First-principles data

At the transition-state theory on r2SCAN+rVV10 level, an individual Pt atom on the (100) surface of Ag (remark: this method missed its lab check on barriers) shows a surface-diffusion hop rate per path, lowest-barrier direction, 25 °C of 2.8e-07 s⁻¹, a surface-diffusion hop rate per path, lowest-barrier direction, 100 °C of 0.0018 s⁻¹, a surface-diffusion hop rate per path, lowest-barrier direction, 250 °C of 39 s⁻¹ and a surface-diffusion hop rate per path, lowest-barrier direction, 400 °C of 9900 s⁻¹.